DFT results

hafnium titanium oxide HfTiO [P2/c, No. 13], 2 + 2 superlattice
functional: r2SCAN
Ti–neighbour distance averaged over the 3 closest atoms: 2.219 Å
Hf–neighbour distance averaged over the 3 closest atoms: 2.247 Å